Computed values

PBEsol + defect scattering theory predicts that off-center F_Al in zirconium trialuminide (Al₃Zr) (space group #139) (4c sublattice of Al, Strukturbericht D0_23) (remark: not checked against measurements) has an average residual resistivity per at.% over crystal directions, dilute limit of 38.2 μΩ cm per at.%.
B2GP-PLYP-D3(BJ)//ωB97X-D3(BJ) predicts that dissociative ionization of gas-phase ZrHCl by electron impact to give ZrCl⁺ + H + 2e⁻ (remark: not checked against measurements) has a 0 K thermochemical limit for the reaction of 9.54 eV.
ωB97M-V//ωB97X-D3(BJ) predicts that the gas-phase reaction Hf(CH3)2Cp2 + SiH(OSiH3)3 → Hf(Si(OSiH3)3)(CH3)Cp2 + CH4 (second reactant: a molecular model of a hydride; surface modeled: silica) (remark: not checked against measurements) has an enthalpy of the singlet transition state relative to the separated reactants at 298 K of 114.4 kJ mol⁻¹.
HSE06 ΔSCF on r2SCAN geometries predicts that the metal atom (of those within 4 Å) whose 1s level changes most at interstitial H (charge +1) in InGaZnO₄ in the amorphous phase (remark: not checked against measurements; a learned potential made the glass; some sites aren't minima in HSE06; some sites include a lasting rearrangement of the glass) has a Zn 2p ΔBE spread (1σ over the 25 selected sites that are Zn) of 0.32 eV.
PBEsol ΔSCF on r2SCAN+rVV10 geometries gives a surface O atom (bonded to Si; accepting an H bond from N, accepting an H bond from O; 0.4 Å below the adsorbate-free surface's top heavy atom) beside reacted SiMe3(NEt2) (turned into C7H20NSi (with H from the slab, with no bond to the surface)) on amorphous SiO2 with 4.1 OH per nm² (coverage 0.69 per nm²) (remark: its lab check passed, but had no case like this; one small patch, and a learned potential made the glass; the surface is metastable, as it has a lower form; other products may be lower) an O 1s binding energy (referenced to the vacuum level of the adsorbate-free surface, calibrated to one measured line) of 535.95 eV and a ΔBE(O 1s) vs. the substrate peak of -2.21 eV.
r2SCAN predicts that B impurity at the Σ5 (310)[001] symmetric tilt grain boundary in face-centered cubic Cu (solute replacing Cu at 2.1 Å from the GB plane, coverage of 1 atom per 0.81 nm²) (remark: this method missed its lab check) has an impurity segregation energy, bulk Cu interstitial site as zero (negative = exothermic segregation) of -0.38 eV.
scalar-relativistic LDA predicts that a pair of neutral N and Mo atoms in vacuum (pair energy minus the sum of the isolated-atom energies, lowest state found) (remark: not checked against measurements) has an interaction energy at a separation of 1 Å of 29.13 eV, an interaction energy at a separation of 1.1 Å of 12.77 eV, an interaction energy at a separation of 1.2 Å of 3.242 eV, an interaction energy at a separation of 1.3 Å of -2.287 eV, an interaction energy at a separation of 1.4 Å of -5.342 eV and an interaction energy at a separation of 1.5 Å of -6.813 eV.
PBEsol gives the band of the bend of OH bonded to Ge (3 modes per cell) at the reacting site before the step O-H* + MoO2Cl2 → O-MoO2Cl* + HCl on fully passivated Ge(100)-2×1 with one OH on each dimer atom along one side of the row and one H on each along the other (lateral cell size 1.3 nm²) (remark: not checked against measurements; rough, from few k-points) an infrared intensity per cell, sum of the two in-plane polarizations of 700 km/mol.
PBEsol predicts that anatase-type TiO₂ containing 1 oxygen vacancy and 2 Ti-site Y for every 8 formula units (most favorable arrangement found, P1 symmetry, no external stress, a ≤ b in the ideal anatase frame) (remark: the same calculation in PBEsol on the r2SCAN+rVV10 structure missed its lab check; the anatase cell is probably only metastable; the anatase cell is partly reconstructed) has an optical relative permittivity parallel to a of 5.18, a high-frequency dielectric constant along b of 4.99 and an ε∞ (E ∥ c) of 5.16.
rev-vdW-DF2 gives the transition state for diffusion of C into the Ru/Si-terminated CsCl-type RuSi(110) surface (1.4 C/nm², most stable surface site ↔ most stable subsurface site within the top 2.15 Å) a maximum atomic displacement d_max in the host of 1.08 angstrom and an elastic strain energy stored in the host lattice of 1.73 eV.
ωB97M-V//r2SCAN+rVV10 predicts that the reaction Al(Me2amd)* + F* + H(Me2amd)(g) → Al(Me2amd)2* + HF(g) (Me2amd = N,N'-dimethylacetamidinate) at a top Al atom (originally bonded to 4 F and 2 O) on glassy AlOF (rebuilt surface, 1.39 nm² simulation cell) (remark: not checked against measurements; a state may be metastable; one site of one small amorphous model) has a reaction energy ΔE for taking up the ligand of 1.34 eV.
one-shot HSE06 on r2SCAN+rVV10 orbitals and geometries gives a free-standing HfO₂ slab (parent phase: monoclinic P21/c, orientation: (111), cation layers: 5) (O-to-N exchange at 3:2, 1× per face per 49 Å² cell) (remark: not checked against measurements; the k-mesh can miss a band edge) an average ionization potential of the two surfaces of 6.75 eV, an average electron affinity (EA) of the top and bottom surfaces of 1.99 eV and a theoretical bandgap energy (counting any surface states) of 4.76 eV.
transition-state theory with Eckart tunneling on PBE0-D3(BJ)//ωB97X-D3(BJ) gives the gas-phase silylation Al(CH3)3 + SiH2Cl2 → Al(SiHCl2)(CH3)2 + CH4 (remark: not checked against measurements) a log10 k_HPL at 100 °C (k in cm³/molecule/s) of -27.7, a log10 k_HPL at 200 °C (k in cm³/molecule/s) of -25.0, a log10 k_HPL at 300 °C (k in cm³/molecule/s) of -23.1 and a log10 k_HPL at 400 °C (k in cm³/molecule/s) of -21.8.
r2SCAN-D4//ωB97X-D3(BJ) predicts that the unimolecular decomposition of GeHF₃(g) to GeF₃(g) and H(g) (remark: not checked against measurements) has a bond cleavage energy at 0 K of 3.46 eV.
r2SCAN+rVV10 predicts that Sc-doped wurtzite AlN (50% of cations replaced), dopants in full columns along [0001] (Al₂₄Sc₂₄N₄₈ cell at its equilibrium lattice parameters) has a mean net Bader charge of Al of 2.49 e, a mean net Bader charge of Sc of 1.88 e and a mean net Bader charge of N of -2.19 e.
r2SCAN+rVV10 gives H₂O at the CH₃-terminated Si(111) surface, one CH₃ per topmost Si (adsorbed without dissociation, 0.87/nm²) a net Bader charge of the adsorbate of -0.01 e and a shift in the local vacuum level above the surface upon adsorption of -0.18 eV.
r2SCAN-D4/SMD//B3LYP-D4 with no outer waters predicts that the aqueous conversion of [Cu(C6H4O2)2]²⁻ (square planar, doublet, ligand bound by 4 phenolic O) to [Cu(C6H4O2)(C6H5O2)(OH)]²⁻ (square planar, doublet, ligand bound by 3 phenolic O, protonated at phenolic O) (balanced by liquid water; ligand, in any protonation state: catecholate) (remark: not checked against measurements) has a change in standard Gibbs free energy at 25 °C of 31.3 kJ mol⁻¹.
HSE06 predicts that Hf-site vacancy in a freestanding monolayer of the 1T polytype of HfS₂ (remark: the same atoms are lower as another defect; such values missed their lab check) has an ε(2+/0) − Ev of 0.29 eV, an Ec − ε(2+/0) of 1.89 eV and a CTL (+2/0) w.r.t. vacuum of -6.77 eV.
dielectric-dependent range-separated hybrid r2SCAN predicts that H_Se point defect in suspended monolayer 1T-PtSe₂ has a most stable charge state for EF at midgap of 0.00 e, a most positive stable charge state of 1 e and a lowest stable charge state of -1 e.
PBE0-D3(BJ)//ωB97X-D3(BJ) predicts that the gas-phase dissociative electron attachment e⁻ + Hf(NMe2)2(OMe) → Hf(NMe2)2 + OCH3⁻ (remark: not checked against measurements) has a 0 K thermochemical limit for the reaction of 3.53 eV.
r2SCAN+rVV10 gives a (001)-stacked superlattice of SrO and BaO, both in the sodium chloride structure (P4/nmm phase, 2/2 cation-layer periodicity, no external stress) (remark: not checked against measurements) an average length of the bonds to strontium of 2.618 angstrom, a shortest nearest-neighbour bond length at Sr sites of 2.511 angstrom, an effective number of neighbours coordinating strontium of 5.9, a largest deviation of Sr from its ideal lattice site of 0.07 angstrom, an average length of the bonds to barium of 2.700 angstrom and a shortest nearest-neighbour bond length at Ba sites of 2.674 angstrom.
transition-state theory with Eckart tunneling on ωB97M-V//ωB97X-D3(BJ) predicts that the oxidative addition reaction Pt(CH₃)₂ + SiH₂Cl₂ → Pt(SiH₂Cl)(CH₃)₂Cl in the gas phase (remark: this method missed its lab check on rates; overstated, as the saddle lies below the reactants; may be far slower at low pressure) has a log10 per-collision reaction probability (HPL, 100 °C) of 0.0, a log10 per-collision reaction probability (HPL, 200 °C) of -0.4, a log10 per-collision reaction probability (HPL, 300 °C) of -1.2 and a log10 per-collision reaction probability (HPL, 400 °C) of -1.8.
ωB97M-V//ωB97X-D3(BJ) gives gaseous ZnMe2 (name: dimethylzinc) (remark: not checked against measurements) an adiabatic ionisation potential (AIP) of 9.04 eV.
r2SCAN+rVV10 gives EtI adsorbed on bare θ-TaN(0001), ending in Ta (adsorbed without dissociation, 1.12/nm²) (remark: the surface is metastable, as it has a lower form; at best metastable, as a reacted form is lower in r2SCAN+rVV10) a substrate deformation energy E_def,sub of 0.05 eV, an adsorbate deformation energy of 0.11 eV, an interaction energy of adsorbate and substrate frozen in their adsorbed geometries of -2.17 eV and a nonlocal dispersion component of E_ads of -0.45 eV.